DFT results

Calculations on monoclinic SnZnO2 (P21/m, monoclinic) with DFT (LDA) yield a volume of 14.4 Å^3/atom.